Crystal & Space group & Theory & Result \\
\hline
Th$_{3}$N$_{4}$ & #166 & r²SCAN & bulk-to-shear modulus ratio 3.01; compressional wave velocity 4.62 km s⁻¹; transverse sound velocity 2.22 km s⁻¹; average speed of sound 2.49 km s⁻¹; T$_{D}$ 289 K; minimum lattice thermal conductivity 0.76 W/m-K \\
Fr2Na3Cl5 & Immm & r2SCAN+rVV10 & n-type DOS effective mass 0.50 mₑ; electron effective density of states (Nc) at 300 K 8.8e+18 per cm³; E$_{CB2}$ − E$_{CB1}$ 1.16 eV; hole eff. mass 12 mₑ; valence band DOS mass 14 mₑ; effective valence band density of states (300 K) 1.4e+21 per cm³ \\
SrCa$_{2}$Al$_{2}$Ge$_{2}$ & #71 & r²SCAN & d$_{NN}$(Al–Ge) 2.53 Å; d$_{NN}$(Ca–Ge) 3.10 Å; d$_{NN}$(Sr–Al) 3.39 Å \\
Zr$_{2}$IrGa$_{2}$ & #128 & r²SCAN & volume-specific absorption cross-section σ$_{abs}$/V of a small sphere in H₂O (400–700 nm) 11 μm²/μm³; volume-specific absorption cross-section σ$_{abs}$/V of a small sphere in H₂O (700–1350 nm) 3.4 μm²/μm³ \\
CaNiTa2N4 & Cmcm & r²SCAN & V$_{zz}$(Ca) 3.14 ×10²¹ V/m²; η of the EFG at Ca 0.14; absolute value of the nuclear quadrupole coupling constant of calcium 3.10 MHz; Ca NQR frequency ν$_{NQR}$ (highest line) 0.664 MHz; V$_{zz}$(Ni) -2.15 ×10²¹ V/m²; η of the EFG at Ni 0.81 \\
Ca5Mg2Ni2 & Cmce & r²SCAN & ρλ along the worst axis 33.2 ×10⁻¹⁶ Ω m² \\
Rb$_{3}$Ag$_{2}$PdBr$_{9}$ & #164 & r2SCAN+rVV10 & calculated E$_{gap}$ 0.00 eV \\
C$_{16}$H$_{26}$N$_{2}$S$_{2}$ & #2 & r2SCAN+rVV10 & electron occupation of the 2p subshell per carbon atom 2.9; occupied C 2p band centre relative to the VBM -5.36 eV; electron occupation of the 1s subshell per hydrogen atom 0.7; occupied H 1s band centre relative to the VBM -5.38 eV; electron occupation of the 2p subshell per nitrogen atom 3.3; occupied N 2p band centre relative to the VBM -4.21 eV \\
C$_{22}$H$_{28}$CoN$_{2}$O$_{10}$ & #2 & r2SCAN+rVV10 & electron occupation of the 2p subshell per carbon atom 2.6; occupied C 2p band centre relative to the VBM -5.79 eV; electron occupation of the 2p subshell per oxygen atom 4.8; occupied O 2p band centre relative to the VBM -4.96 eV \\
Be2PtBr8 & C2/m & r2SCAN+rVV10 & mean atomic volume 26.6 Å³ per atom \\
Rh$_{4}$CuAl$_{5}$ & #123 & r²SCAN & d$_{NN}$(Cu–Al) 2.57 Å; d$_{NN}$(Rh–Al) 2.57 Å \\
KBi2CuS4 & Cmc21 & GW (G0W0 from r2SCAN) & quasiparticle weight at the valence band maximum 0.68; CBM quasiparticle weight Z 0.78 \\
Ca$_{5}$Sn$_{2}$N$_{6}$ & #12 & r²SCAN & hole effective mass m$_{h}$* at 2° from [100] 1.4 mₑ; hole effective mass along [010] 8.7 mₑ; hole effective mass m$_{h}$* at 2° from the (001) normal 19 mₑ \\
Ti$_{2}$PdSn & #139 & r²SCAN & average interband dielectric loss factor ε″ over the 800–2500 nm band 24 \\
ScZr3 & Pmmn & r²SCAN & CIELAB lightness L* 82; CIELAB red-green coordinate a* -1; CIE 1976 b* coordinate 1; C*$_{ab}$ 1 \\
ordered Ba$_{0.5}$Ca$_{2.5}$Mg$_{2}$ & #123 & r²SCAN & ρλ along the worst axis 32.5 ×10⁻¹⁶ Ω m² \\
NaCaBe$_{2}$(BO$_{3}$)$_{2}$F & #9 & r²SCAN & pressure derivative of the band gap 86.6 meV/GPa; calculated volume deformation potential of the band gap a$_{V}$ -6.77 eV; calculated derivative of the smallest direct gap with respect to ln V -7.35 eV; hydrostatic bulk modulus 78.2 GPa \\
Cr2Mn4Ga3N3 & C2/c & r²SCAN & Cr 3d PDOS at E$_{F}$ (states/eV/Cr atom) 0.36; Mn 3d PDOS at E$_{F}$ (states/eV/Mn atom) 0.34; Ga 4s PDOS at E$_{F}$ (states/eV/Ga atom) 0.076; Ga 4p PDOS at E$_{F}$ (states/eV/Ga atom) 0.18; N 2p PDOS at E$_{F}$ (states/eV/N atom) 0.13 \\
Fr$_{2}$La$_{6}$N$_{2}$Te$_{7}$ & #12 & r2SCAN+rVV10 & E_above_hull 32 meV atom⁻¹; ρ$_{calc}$ 5.71 g/cm^3; SOC-corrected formation energy -1.794 eV/atom \\
BaIn$_{2}$Br$_{6}$ & #146 & r2SCAN+rVV10 & E$_{form}$ -1.45 eV/atom \\
Ba$_{3}$Pt$_{2}$O$_{7}$ & #9 & r²SCAN & DOS(E$_{F}$) 0.23 per eV per atom \\
SrMnPu$_{2}$N$_{4}$ & #63 & r²SCAN & conduction-band effective mass 9.90 mₑ \\
Y$_{2}$Co(SO$_{4}$)$_{2}$(TeO$_{3}$)$_{2}$ & #2 & r2SCAN+U & bulk-to-shear modulus ratio 1.64; compressional wave velocity 4.40 km s⁻¹; transverse sound velocity 2.55 km s⁻¹; average speed of sound 2.83 km s⁻¹; T$_{D}$ 353 K; minimum lattice thermal conductivity 0.93 W/m-K \\
Ag$_{2}$CuTaS$_{4}$ & #31 & r²SCAN & E_above_hull 30 meV atom⁻¹; cohesive energy 4.27 eV/atom; ρ$_{calc}$ 5.64 g/cm^3; SOC-corrected formation energy -0.591 eV/atom \\